Calculated properties

According to DFT (r2SCAN), a N-for-C substitution (NC) (next to 1 Si) in PbSi2C3 (space group P63mc) (1 in 18) has a lattice parameter a of 3.263 Å, a cell parameter along the c axis of 16.59 Å, a mean shortest interatomic distance from the doping site of 1.717 Å and a volumetric strain based on volume per atom of -0.062 %.
At the MACE-MPA-0 (machine-learned potential) level, HfZrSnGeO8 (space group Pmmm) shows a transverse elastic wave velocity in the polycrystal of 3.645 km s⁻¹ and a Debye temperature from elastic constants of 526.8 K.